Simulation summary

## monoclinic hafnium dioxide, point defect Ir<sub>i</sub>, total spin moment of 1 μB in the 0 charge state and 0 μB in the -1 charge state, with a metastable structure in the 0 charge state
HISS results
remark: one charge is never the lowest (negative U); such values missed their lab check
relaxation energy (charge 0, from the geometry of charge -1): 1.12 eV
Huang Rhys factor (charge 0, from the geometry of charge -1): 32
effective phonon energy (charge 0, along the 0/-1 configuration coordinate): 29 meV
relaxation energy (charge -1, from the geometry of charge 0): 1.20 eV
Huang Rhys factor (charge -1, from the geometry of charge 0): 33
effective phonon energy (charge -1, along the 0/-1 configuration coordinate): 31 meV

## wurtzite aluminium nitride, point defect H<sub>i</sub>, total spin moment of 0 μB in the +1 charge state and 1 μB in the 0 charge state, with a metastable structure in the +1 charge state
HSE06 results
remark: one charge is never the lowest (negative U); such values missed their lab check
relaxation energy (charge +1, from the geometry of charge 0): 3.54 eV

## α-quartz SiO2 (P3221), Pt on Si's site, net spin 1 μB at charge -1 and 0 μB at charge -2, in a metastable form at charge -2
DD-r²SCAN results
remark: such values missed their lab check
relaxation energy (charge -1, from the geometry of charge -2): 1.10 eV
Huang Rhys factor (charge -1, from the geometry of charge -2): 31
effective phonon energy (charge -1, along the -1/-2 configuration coordinate): 27 meV
relaxation energy (charge -2, from the geometry of charge -1): 1.16 eV
Huang Rhys factor (charge -2, from the geometry of charge -1): 31
effective phonon energy (charge -2, along the -1/-2 configuration coordinate): 30 meV

## 4H-carborundum, point defect Mo<sub>i</sub>, overall spin moment 2 μB when the defect charge is +2, 1 μB when it is +1
DD-r²SCAN results
remark: the spin is unsure; such values missed their lab check
relaxation energy (charge +2, from the geometry of charge +1): 0.30 eV
Huang Rhys factor (charge +2, from the geometry of charge +1): 3.9
effective phonon energy (charge +2, along the +2/+1 configuration coordinate): 68 meV
relaxation energy (charge +1, from the geometry of charge +2): 0.31 eV
Huang Rhys factor (charge +1, from the geometry of charge +2): 3.9
effective phonon energy (charge +1, along the +2/+1 configuration coordinate): 69 meV

## β-gallia (C2/m, no. 12), point defect v<sub>O</sub>, 4-fold Ga-coordinated O site, mean distance 2.01 Å, total magnetic moment 0 μB for q = +2 and 1 μB for q = +1, metastable configuration for q = +1
HSE06 results
remark: one charge is never the lowest (negative U); from an extrapolated curve; such values missed their lab check
relaxation energy (charge +1, from the geometry of charge +2): 0.88 eV
Huang Rhys factor (charge +1, from the geometry of charge +2): 30

## zinc-blende indium monophosphide, point defect Li<sub>In</sub>, overall spin moment 1 μB when the defect charge is -1, 0 μB when it is -2
HISS results
remark: from an extrapolated curve; such values missed their lab check
relaxation energy (charge -1, from the geometry of charge -2): 0.39 eV
Huang Rhys factor (charge -1, from the geometry of charge -2): 26

## alpha-Al2O3 (R-3c), Sb on Al's site, net spin 0 μB at charge 0 and 1 μB at charge -1
HSE06 results
remark: such values missed their lab check
relaxation energy (charge 0, from the geometry of charge -1): 1.72 eV
Huang Rhys factor (charge 0, from the geometry of charge -1): 48
effective phonon energy (charge 0, along the 0/-1 configuration coordinate): 30 meV
effective phonon energy (charge -1, along the 0/-1 configuration coordinate): 27 meV
emission width at 0 K (hole capture at charge -1): 0.62 eV

## HfZrO4 (Pc), Co on Hf's site, net spin 5 μB at charge 0 and 4 μB at charge -1
HISS results
remark: the same atoms are lower as another defect; such values missed their lab check
relaxation energy (charge 0, from the geometry of charge -1): 1.33 eV
Huang Rhys factor (charge 0, from the geometry of charge -1): 38
effective phonon energy (charge 0, along the 0/-1 configuration coordinate): 30 meV
relaxation energy (charge -1, from the geometry of charge 0): 1.39 eV
Huang Rhys factor (charge -1, from the geometry of charge 0): 38
effective phonon energy (charge -1, along the 0/-1 configuration coordinate): 32 meV

## indium gallium zinc oxide (P2/m, no. 10), point defect Hg<sub>Ga</sub>, ordered cation arrangement, net magnetization 1 μB (q = 0), 0 μB (q = -1)
HISS results
remark: such values missed their lab check
relaxation energy (charge 0, from the geometry of charge -1): 0.89 eV
Huang Rhys factor (charge 0, from the geometry of charge -1): 23
effective phonon energy (charge 0, along the 0/-1 configuration coordinate): 33 meV
relaxation energy (charge -1, from the geometry of charge 0): 0.97 eV
Huang Rhys factor (charge -1, from the geometry of charge 0): 27
effective phonon energy (charge -1, along the 0/-1 configuration coordinate): 30 meV

## beta-trisilicon tetranitride (P6<sub>3</sub>/m, no. 176), point defect Sb<sub>N</sub>, 3-fold Si-coordinated N site, mean distance 1.74 Å, total magnetic moment 1 μB for q = +3 and 0 μB for q = +2, metastable configuration for q = +2
r2SCAN results
remark: it has rearranged away from the named sites; such values missed their lab check
relaxation energy (charge +3, from the geometry of charge +2): 0.72 eV
Huang Rhys factor (charge +3, from the geometry of charge +2): 18
effective phonon energy (charge +3, along the +3/+2 configuration coordinate): 32 meV
relaxation energy (charge +2, from the geometry of charge +3): 0.79 eV
Huang Rhys factor (charge +2, from the geometry of charge +3): 18
effective phonon energy (charge +2, along the +3/+2 configuration coordinate): 35 meV

## zinc-blende SiGe (F-43m), Mn on Si's site, an ordered alloy, net spin 3 μB at charge 0 and 4 μB at charge -1
HISS results
remark: may be a broken-symmetry spin state; such values missed their lab check
relaxation energy (charge 0, from the geometry of charge -1): 0.11 eV
Huang Rhys factor (charge 0, from the geometry of charge -1): 6.8
effective phonon energy (charge 0, along the 0/-1 configuration coordinate): 16 meV
relaxation energy (charge -1, from the geometry of charge 0): 0.11 eV
Huang Rhys factor (charge -1, from the geometry of charge 0): 6.7
effective phonon energy (charge -1, along the 0/-1 configuration coordinate): 17 meV

## diamond cubic Si (Fd-3m), Al on Si's site next to a vacancy of Si, net spin 2 μB at charge -1 and 1 μB at charge -2
HSE06 results
remark: the spin is unsure; it has rearranged away from the named sites; such values missed their lab check
relaxation energy (charge -1, from the geometry of charge -2): 0.06 eV
Huang Rhys factor (charge -1, from the geometry of charge -2): 4.8
effective phonon energy (charge -1, along the -1/-2 configuration coordinate): 13 meV
relaxation energy (charge -2, from the geometry of charge -1): 0.12 eV
Huang Rhys factor (charge -2, from the geometry of charge -1): 6.1
effective phonon energy (charge -2, along the -1/-2 configuration coordinate): 20 meV

## germanium-I, point defect Cr<sub>Ge</sub>, overall spin moment 2 μB when the defect charge is 0, 3 μB when it is -1
HSE06 results
remark: may be a broken-symmetry spin state; such values missed their lab check
relaxation energy (charge 0, from the geometry of charge -1): 0.14 eV
Huang Rhys factor (charge 0, from the geometry of charge -1): 14
effective phonon energy (charge 0, along the 0/-1 configuration coordinate): 10 meV
relaxation energy (charge -1, from the geometry of charge 0): 0.11 eV
Huang Rhys factor (charge -1, from the geometry of charge 0): 12
effective phonon energy (charge -1, along the 0/-1 configuration coordinate): 9 meV

## monoclinic zirconium oxide (P2<sub>1</sub>/c, no. 14), point defect Te<sub>O</sub>, 4-fold Zr-coordinated O site, mean distance 2.21 Å, total magnetic moment 1 μB for q = +3 and 0 μB for q = +2, metastable configuration for q = +2
HSE06 results
remark: it has rearranged away from the named sites; one charge is never the lowest (negative U); such values missed their lab check
relaxation energy (charge +3, from the geometry of charge +2): 1.14 eV
Huang Rhys factor (charge +3, from the geometry of charge +2): 35
effective phonon energy (charge +3, along the +3/+2 configuration coordinate): 28 meV
relaxation energy (charge +2, from the geometry of charge +3): 1.30 eV
Huang Rhys factor (charge +2, from the geometry of charge +3): 40
effective phonon energy (charge +2, along the +3/+2 configuration coordinate): 28 meV

## wurtzite gallium mononitride (P6<sub>3</sub>mc, no. 186), point defect Cr<sub>Ga</sub>, overall spin moment 2 μB when the defect charge is +1, 3 μB when it is 0
r2SCAN results
remark: such values missed their lab check
relaxation energy (charge +1, from the geometry of charge 0): 0.66 eV
Huang Rhys factor (charge +1, from the geometry of charge 0): 11
effective phonon energy (charge +1, along the +1/0 configuration coordinate): 53 meV
relaxation energy (charge 0, from the geometry of charge +1): 0.64 eV
Huang Rhys factor (charge 0, from the geometry of charge +1): 11
effective phonon energy (charge 0, along the +1/0 configuration coordinate): 50 meV

## Si2N2O (Cmc21), vacancy of N, net spin 0 μB at charge +3 and 1 μB at charge +2
r2SCAN results
remark: the same atoms are lower as another defect; one charge is never the lowest (negative U); such values missed their lab check
relaxation energy (charge +2, from the geometry of charge +3): 2.88 eV

## 3C-GaP, Tc on Ga's site, net spin 1 μB at charge +1 and 0 μB at charge 0
HISS results
remark: such values missed their lab check
relaxation energy (charge +1, from the geometry of charge 0): 0.10 eV
Huang Rhys factor (charge +1, from the geometry of charge 0): 3.7
effective phonon energy (charge +1, along the +1/0 configuration coordinate): 24 meV
relaxation energy (charge 0, from the geometry of charge +1): 0.10 eV
Huang Rhys factor (charge 0, from the geometry of charge +1): 3.6
effective phonon energy (charge 0, along the +1/0 configuration coordinate): 26 meV

## boron nitride (F-43m, no. 216), point defect O<sub>N</sub>, overall spin moment 1 μB when the defect charge is 0, 0 μB when it is -1
HISS results
remark: one charge is never the lowest (negative U); such values missed their lab check
relaxation energy (charge 0, from the geometry of charge -1): 2.18 eV
Huang Rhys factor (charge 0, from the geometry of charge -1): 22
effective phonon energy (charge 0, along the 0/-1 configuration coordinate): 98 meV
relaxation energy (charge -1, from the geometry of charge 0): 1.39 eV
Huang Rhys factor (charge -1, from the geometry of charge 0): 13
effective phonon energy (charge -1, along the 0/-1 configuration coordinate): 107 meV